Calculated properties

GGA-PBE run on CaNi4O8 (space group R-3m), -3.6% biaxial (0001) strain at constant perpendicular cell length finished: mean nearest-neighbour (NN) spacing = 1.919 Å, distance from nickel to the closest atom in its first coordination shell = 1.877 Å, first-shell Ni bond distance (max.) = 1.943 Å
GGA-PBE run on HfMoSe2Te2, 2D sheet finished: mean nearest-neighbour (NN) spacing = 2.656 Å, out-of-plane distance between the outermost atoms = 3.530 Å, a-axis length = 3.632 Å, b lattice parameter = 6.268 Å, mean bond length between the Mo site and its 6 nearest neighbours = 2.689 Å
GGA-PBE run on ordered In0.5Al0.5Sb (space group R3m), same cell size and shape as GaAlSb2 finished: mean nearest-neighbour (NN) spacing = 2.652 Å, mean bond length between the In site and its 4 nearest neighbours = 2.748 Å
GGA-PBEsol run on Ba3ZrSn2O9 (space group P4/mmm), on the lattice of Ba3ZrTi2O9 finished: mean nearest-neighbour (NN) spacing = 2.182 Å, mean bond length between the Sn site and its 6 nearest neighbours = 2.019 Å
GGA-PBE run on Sr3FeWO7 (space group I4mm), +1.8% shear, axes [001] and [110] finished: mean nearest-neighbour (NN) spacing = 2.100 Å, distance from oxygen to the closest atom in its first coordination shell = 1.873 Å, first-shell O bond distance (max.) = 2.048 Å
GGA-PBEsol run on La2YLuO6 (space group P3m1), -3% biaxial (0001) strain at constant perpendicular cell length finished: mean nearest-neighbour (NN) spacing = 2.265 Å, distance from lutetium to the closest atom in its first coordination shell = 2.160 Å, first-shell Lu bond distance (max.) = 2.164 Å
GGA-PBEsol run on NbMoN2 (space group P-6), same cell size and shape as HfMoN2 finished: mean nearest-neighbour (NN) spacing = 2.064 Å, Nb-site bond distance averaged over the first neighbor shell = 2.146 Å
GGA-PBE run on ZrN (zirconium mononitride) (space group P63/mmc), +1.5% shear, axes [11-20] and [0001] finished: mean nearest-neighbour (NN) spacing = 2.279 Å, distance from nitrogen to the closest atom in its first coordination shell = 2.279 Å, first-shell N bond distance (max.) = 2.308 Å
DFT-LDA run on Fe2Ni4GeSi (space group P4/mmm), +2% biaxial (001) strain at constant perpendicular cell length finished: mean nearest-neighbour (NN) spacing = 2.472 Å, distance from iron to the closest atom in its first coordination shell = 2.456 Å, first-shell Fe bond distance (max.) = 2.525 Å
r²SCAN run on AuAg9InSn (space group P4mm), +2% [001] uniaxial strain, lateral dimensions fixed finished: mean nearest-neighbour (NN) spacing = 2.945 Å, distance from tin to the closest atom in its first coordination shell = 2.981 Å, first-shell Sn bond distance (max.) = 3.021 Å
GGA-PBEsol run on PtNiSi2 (space group Pmn21), same cell size and shape as PtPdSi2 finished: mean nearest-neighbour (NN) spacing = 2.402 Å, mean bond length between the Ni site and its 10 nearest neighbours = 2.654 Å
r²SCAN run on BaIn2Te4, 2D sheet finished: mean nearest-neighbour (NN) spacing = 3.077 Å, out-of-plane distance between the outermost atoms = 11.24 Å, a-axis length = 4.439 Å, mean bond length between the In site and its 6 nearest neighbours = 3.065 Å